At the r²SCAN+U level, MgNiPdO$_{4}$ (Imma) shows a net magnetic moment μ of 0.00 μ_B/atom.